Calculated properties

formula & space group & case & theory & largest spin moment on one atom [μB] \\
\hline
LiTmS$_{2}$ & R-3m, rhombohedral & - & HSE06 & 1.990 \\
BaLaMn$_{2}$S$_{5}$ & P4/mmm, tetragonal & under 8 GPa & HSE06 & 3.947 \\